| compound | symmetry | case | method | remark | ²⁹Si isotropic hyperfine coupling constant [MHz] | ²⁹Si anisotropic hyperfine parameter b (with A∥ = a + 2b) [MHz] |
|---|---|---|---|---|---|---|
| 4H-silicon carbide | P63mc | Re replacing Si, 4H polytype, charge 0, spin 1/2, on the hexagonal site of Si, about Cs symmetry, nucleus: Si with 4 C at 1.88 to 1.89 Å, 3.13 Å from the atom with the most spin | hybrid DFT (HSE06) | a mean over unlike nuclei or directions; the isotropic part lacks core polarization | -50.3 | -3.33 |